Calculated properties

CaLa3Sb4 (Pm-3m); r2SCAN+rVV10; L* 61; redness (a*) 2; CIE b* -5; C* (CIELAB color) 6
TaNbMo2 (F-43m); DFT (r2SCAN); Nb–Mo nearest-neighbor distance 2.79 Å; Ta–Mo nearest-neighbor distance 2.79 Å; Ta–Nb nearest-neighbor distance 2.79 Å
CuPt6Rh5 (Immm, No. 71); DFT (r2SCAN); ⟨V_Bader⟩(Rh) 13.6 Å³; ⟨V_Bader⟩(Pt) 15.8 Å³; ⟨V_Bader⟩(Cu) 10.1 Å³
RuSiTa (Ima2, No. 46); DFT (r2SCAN); mean Bader effective charge Q_B of Ta 1.34 e; mean Bader effective charge Q_B of Ru -0.89 e; mean Bader effective charge Q_B of Si -0.44 e
BrFIU (R3m, No. 160); r2SCAN+rVV10; fully spin-polarised energy range at the top of the valence band 2.20 eV; opposite-spin conduction band edge above the CBM 0.65 eV
CoIr2 (C2/m, No. 12); DFT (r2SCAN); 46 component of the elastic stiffness tensor in Voigt notation 13.1 GPa
N2NiY2 (I4/mmm, No. 139); DFT (r2SCAN); real part of the dielectric function at 633 nm 1.5; ε_2 at 633 nm 5.7
Cs3GaTe3 (C2/m, No. 12); r2SCAN+rVV10; calculated bandgap energy 1.9 eV